ωB97M-V//ωB97X-D3(BJ) gives the vapor-phase elimination of atomic Cl from PCl2 to give PCl (remark: not checked against measurements) a bond dissociation energy at 0 K of 3.40 eV.
B2GP-PLYP-D3(BJ)//ωB97X-D3(BJ) gives the vapor-phase elimination of atomic I from WO2I to give WO2 (remark: not checked against measurements) a bond dissociation energy at 0 K of 3.62 eV.
r2SCAN-D4//ωB97X-D3(BJ) gives the reaction In(NH3)(g) → In(g) + NH3(g) (remark: not checked against measurements) a bond dissociation energy at 0 K of 0.32 eV.
B2GP-PLYP-D3(BJ)//ωB97X-D3(BJ) predicts that the gas-phase dissociation Zr(MeCp)2 → Zr(MeCp) + MeCp (remark: not checked against measurements; a ground state's spin is unsure; an electronic state is unsure) has a bond dissociation energy at 0 K of 5.18 eV.
B2GP-PLYP-D3(BJ)//ωB97X-D3(BJ) gives the gas-phase dissociation TeHPh → TePh + H (remark: not checked against measurements) a bond dissociation energy at 0 K of 2.56 eV.
B2GP-PLYP-D3(BJ)//ωB97X-D3(BJ) predicts that the gas-phase dissociation Mo(EtCp)(CO)(NO) → Mo(CO)(NO) + EtCp (remark: not checked against measurements; the double hybrid and the other functionals disagree; a ground state's spin is unsure; spin-contaminated) has a bond dissociation energy at 0 K of 5.69 eV.
CCSD(T)//ωB97X-D3(BJ) predicts that the gas-phase dissociation CMe2 → CMe + CH3 (remark: not checked against measurements; a ground state's spin is unsure) has a bond dissociation energy at 0 K of 3.48 eV.
ωB97M-V//ωB97X-D3(BJ) gives the gas-phase dissociation SnF4(NCMe) → SnF3(NCMe) + F (NCMe: acetonitrile) (remark: not checked against measurements) a bond dissociation energy at 0 K of 4.75 eV.
B2GP-PLYP-D3(BJ)//ωB97X-D3(BJ) gives bond scission in a free Fe(O2CH)2 molecule to form Fe(O2CH) and O2CH (remark: not checked against measurements; a ground state's spin is unsure) a bond dissociation energy at 0 K of 5.10 eV.
PBE0-D3(BJ)//ωB97X-D3(BJ) gives the gas-phase dissociation InH3(SMe2) → InH2(SMe2) + H (remark: not checked against measurements) a bond dissociation energy at 0 K of 3.00 eV.
ωB97M-V//ωB97X-D3(BJ) predicts that the gas-phase dissociation Co(EtCp) → Co + EtCp (remark: not checked against measurements; unsure, as CCSD(T) disagrees) has a bond dissociation energy at 0 K of 2.95 eV.
CCSD(T)//ωB97X-D3(BJ) predicts that the gas-phase dissociation MnMe → Mn + CH3 (remark: not checked against measurements; a ground state's spin is unsure) has a bond dissociation energy at 0 K of 1.33 eV.